At the PET-MAD-S 1.6 (machine-learned potential) level, CuAl2-type NiTa₂ (-3% (001) biaxial strain) shows an E_strain of 35.38 meV atom⁻¹ and an average in-plane stress (tensile positive) of -12.46 GPa.
According to PET-OMat-S (machine-learned potential), Mn₂NiPt₉ (P3̄m1, no. 164) (+1.6% (0001) biaxial strain) (remark: without LO-TO splitting) has a highest optical phonon frequency at Γ of 205 cm-1.
At the DFT-PBEsol level, Li4BrCl3 (Amm2) shows a calculated smallest direct gap of 5.248 eV.
At the DFT (LDA) level, AgAu (Pmma, no. 51) shows a near-Fermi-level density of states (DOS, window half-width ≈ 0.4 eV) of 0.278 states/eV per atom.
According to DFT-HSE06, CaGeHIn (P3m1, no. 156) has a ΔEf of -0.34 eV per atom.
According to DFT-PBEsol, PRhSr (P6̄m2, no. 187) (remark: without LO-TO splitting) has a highest optical phonon frequency at Γ of 320 cm-1.
At the PET-OMAD-S (machine-learned potential) level, Rh₉TiV₂ (P3̄m1, no. 164) shows a ΔEf of -0.49 eV per atom.
At the PET-OMat-S+D3(BJ) (machine-learned potential) level, As₂Cd₂CsRb (P3̄m1, no. 164) (remark: without LO-TO splitting) shows a highest optical phonon frequency at Γ of 187 cm-1.
According to DFT-r2SCAN, full-Heusler Co₂GaMn (under uniaxial strain of +4.5% in the [111] direction) has an a-axis lattice constant of 5.736 angstrom, a crystal density of 8.551 g/cm3, an average nearest-neighbor distance of 2.454 angstrom, a smallest first-neighbour distance of gallium of 2.454 angstrom, a distance from gallium to the furthest atom in its first coordination sphere of 2.572 angstrom and a mean strain normal to the load axis of -0.722 %. When unstrained Co2GaMn (Heusler, Fm-3m) is measured, a = 5.767 Å.
According to DFT-PBEsol, LaO₆PbSb (P312, no. 149) (-1% (112̄0) biaxial strain) has an average volume per atom of 14.7 A^3/atom.
At the WC level, CGeV₂ MAX phase (P = 3 GPa) shows an average volume per atom of 11.5 A^3/atom.
According to DFT-HSE06, Mg₄NiRh (Cmmm, no. 65) (-2% (010) biaxial strain) (remark: without LO-TO splitting) has a highest optical phonon frequency at Γ of 327 cm-1.
At the DFT-r2SCAN level, B7P2Bi3Sb2 (R3m) (at 5 GPa) shows a lowest Γ-point phonon frequency excluding acoustic modes (imaginary reported as negative) of 42.84 cm-1.
According to DFT-r2SCAN, LaN₂Zr (R3̄m, no. 166) (lattice fixed to that of YZrN₂) has a near-Fermi-level density of states (DOS, window half-width ≈ 0.2 eV) of 0.224 states/eV per atom, a Fermi velocity averaged over the Fermi surface of 8.386 10⁵ m/s, a Drude plasma energy ħω_p averaged over directions of 5.848 eV, a Drude ħω_p (ab-plane component) of 5.572 eV, a c-axis Drude plasma frequency of 6.364 eV and a ρ0λ averaged over transport directions of 12.74 10⁻¹⁶ Ω m².
According to DFT-r2SCAN, MgCd4TeS4 (Imm2) has an average volume per atom of 26.6 A^3/atom.
According to DFT-HSE06, Hf2Ti2Al3 (P6/mmm) has a bulk modulus K of 123 GPa.
According to rVV10, digallium pentatelluride (Cmc2₁, no. 36) (remark: without LO-TO splitting) has a highest optical phonon frequency at Γ of 226 cm-1.
According to DFT-HSE06, SSb₂SeTe₂ (P1̄, no. 2) (remark: doubtful: the cells may differ in a second way, such as a distortion that only some of them made, so their differences needn't come from the stated change) has an enthalpy of mixing ΔH_mix from the C2/m end members SbTeSe and SbTeS of -9.394 meV atom⁻¹.
At the PET-OMAD-S (machine-learned potential) level, BeCdSSe (Pmm2, no. 25) (remark: without LO-TO splitting) shows a highest optical phonon frequency at Γ of 514 cm-1.
According to PET-MAD-S 1.6 (machine-learned potential), KAlSeS (C2) has a ΔEf of -1.41 eV per atom.
According to DD-r2SCANH+SOC, BiIn₂Pt₄SbTi₄ (I4̄, no. 82) (under uniaxial strain of +3% in the [110] direction) has a calculated energy band gap of 0.97 eV.
According to DFT-PBEsol, metallic rhodium (P6₃/mmc, no. 194) has a lowest Γ-point phonon frequency excluding acoustic modes (imaginary reported as negative) of 95.55 cm-1.
At the PET-OMAD-S (machine-learned potential) level, AuCu₂Zn (P4/mmm, no. 123) shows a ΔEf of -0.13 eV per atom.
At the DFT-PBEsol level, B11 AuTi (P4/nmm, no. 129) shows a near-Fermi-level density of states (DOS, window half-width ≈ 0.2 eV) of 0.523 states/eV per atom and a Fermi velocity averaged over the Fermi surface of 4.240 10⁵ m/s.